Simulation summary

BaKSb (space group P6$_{3}$/mmc) | PBEsol's bands and phonons, by Fröhlich's formula | Fröhlich coupling constant α of the more strongly coupled carrier: 1.0
beta-Mg$_{3}$As$_{2}$ (space group P$\bar{3}$m1) | PBEsol's bands and phonons, by Fröhlich's formula | Fröhlich coupling constant α of the more strongly coupled carrier: 0.6
Na2Po (space group Fm-3m) | PBEsol's bands and phonons, by Fröhlich's formula | Fröhlich coupling constant α of the more strongly coupled carrier: 2.0